Calculated properties

formula, symmetry, method, remark, result, experiment
ε-Bi2O3, Pccn, r2SCAN+rVV10, -, E_f -1.33 eV per atom, Bi2O3 (P21/c): formation enthalpy = -577 kJ/mol (298 K)
NbNiTe2, Pmna, r2SCAN+rVV10, -, volume 22.8 Å3/atom, -
GdMn2Na3O6, C2/m, r2SCAN+U+rVV10, -, E_f -2.30 eV per atom, -
Ir3Ta2Zr3, P63/mcm, GGA-PBE, -, E_f -0.71 eV per atom, -
GeNiSc, Pnma, r2SCAN meta-GGA, -, shear modulus μ 68 GPa; Young's modulus of elasticity 175 GPa, -
Cs4PtCN2, Cm, HSE06 hybrid DFT, -, calculated Eg 2.52 eV, -
Bi2O13Ta2U2, P1, r2SCAN meta-GGA, the magnetic order is undecided, largest local moment 0.85 μ_B; magnetization 0.10 T; E(lowest non-FM order) − E(FM) 0.0 meV per magnetic atom, -
CoO8Pt3Tl, R-3m, HSE06 hybrid DFT, -, calculated Eg 3.31 eV, -
BrI3Zr2, Cm, HSE06 hybrid DFT, -, "calculated smallest direct band-gap energy Eg,dir 0.81 eV", -
CdCl3Cs2I, P21/m, r2SCAN+rVV10, -, volume 38.3 Å3/atom, -
As4Ba3La2, P63/mcm, r2SCAN meta-GGA, -, calculated density 5.39 g/cm³; energy above the lowest-energy combination of other phases 397 meV per atom; energy of cohesion 3.99 eV per atom; electronic density of states at the Fermi level N(EF) 0.10 per eV per atom, -
GeRhS, P21/c, r2SCAN meta-GGA, -, shear modulus μ 86 GPa; Young's modulus of elasticity 215 GPa, -
Cu13Se16Ti5, Fmm2, r2SCAN+rVV10, -, E_f -0.65 eV per atom, -
Au2BrI3, P-1, optB86b-vdW, -, magnetic moment 0.00 μB per atom, -
Th2ScH6, I4/mmm, r2SCAN+rVV10, -, shear modulus μ 36 GPa; Young's modulus of elasticity 97 GPa, -
Li2ScInBr6, C2/m, r2SCAN+rVV10, -, E_f -1.59 eV per atom, -
NaO8VW2, P2/c, r2SCAN+U, -, compression modulus 102 GPa, -
defect chalcopyrite In2Se4Zn, -, r2SCAN+rVV10, -, calculated density 5.41 g/cm³; energy above the lowest-energy combination of other phases -19 meV per atom; energy of cohesion 3.28 eV per atom, density = 5.44 g/cm³ (defect chalcopyrite)
GdGe4Ru4Sb2, I-42m, r2SCAN meta-GGA, -, largest local moment 7.06 μ_B; magnetization 0.00 T; magnitude of the spin polarization at the Fermi level 0.0 %; E(lowest non-FM order) − E(FM) -1 meV per magnetic atom, -
Hf3BN, P21/m, r2SCAN meta-GGA, -, volume 14.4 Å3/atom, -
Cl4Fe2O, P-1, r2SCANh, -, "calculated smallest direct band-gap energy Eg,dir 3.03 eV; calculated density 2.45 g/cm³", -
BiI3Li4Se2, P3m1, r2SCAN+D4, -, E_f -1.14 eV per atom, -
Cl2CsISn, P4/mbm, HSE06 hybrid DFT, -, volume 38.3 Å3/atom, -
K2PtTe2, Immm, r2SCAN meta-GGA, -, E_f -0.96 eV per atom, -
NiO4Se, Cmcm, r2SCAN+U, -, magnetic moment 0.00 μB per atom, -
B2Mo3Si4Ti9, P-62m, r2SCAN meta-GGA, -, compression modulus 178 GPa, -
BiMn2Sb, P-6m2, r2SCAN meta-GGA, -, calculated Eg 0.00 eV, -
Cl6CrCsW, Cm, HSE06 hybrid DFT, -, volume 33.4 Å3/atom, -
CuOSeY, P4/nmm, "an optimally tuned hybrid (PBE-based, with a spin-orbit correction)", -, "offset of the lowest direct gap above the band gap, calculated with the optimally tuned hybrid 0.00 eV", -
O4Pb5S, P21/m, r2SCAN+rVV10, -, magnetic moment 0.00 μB per atom, -
Bi4Li4U3, P-3m1, GGA-PBE, -, volume 26.2 Å3/atom, -
Ba2Nb3O10Rb, Cmcm, r2SCAN meta-GGA, -, magnetic moment 0.00 μB per atom, -